At the rev-vdW-DF2 level, CCHCH(O)CHCHC adsorbed on the Ru (101̄5) facet shows a d(C_ads–Ru_surf), shortest of 1.99 Å, a d(O_ads–Ru_surf), shortest of 2.09 Å, a longest C–C bond in the adsorbed species of 1.53 Å and a d_C–O of the adsorbed species of 1.45 Å.